First-principles data

barium copper silicide (BaCu₅Si₃) (space group Cmcm, No. 63) | DFT (r2SCAN) | density 6.21 g/cm³ | energy above competing phases 34 meV/atom | cohesive energy 4.17 eV/atom | states at Fermi level 0.34 per eV per atom
aluminum selenide (Al₂Se₃) (space group Cmc2₁, No. 36) | DFT (r2SCAN) | density 3.77 g/cm³ | cohesive energy 3.95 eV/atom [measured: Al2Se3 (defect wurtzite, P63mc): density 3.91 g/cm³; Al2Se3 (phase not stated): cohesive energy 3.93 eV per atom (heats of formation)]
PbSc23Se24S24 (space group P1) | DFT (r2SCAN) | density 4.14 g/cm³ | cohesive energy 4.79 eV/atom | states at Fermi level 0.114 per eV per atom
Be₂SiC₂ (space group P4₂/nmc, No. 137) | r2SCAN+rVV10 | density 2.85 g/cm³ | energy above competing phases 187 meV/atom | cohesive energy 5.72 eV/atom